| compound | space group | method | n(0) | optical permittivity ε_opt | 589 nm refractive index | Δn (long-wavelength limit) | Δn at 589 nm | direct absorption onset at α = 1 μm⁻¹ [eV] |
|---|---|---|---|---|---|---|---|---|
| MnGe2O6 | P42/mnm | r²SCAN+U shifted to the HSE06 gap | 2.23 | 4.98 | 2.33 | 0.142 | 0.148 | 3.43 |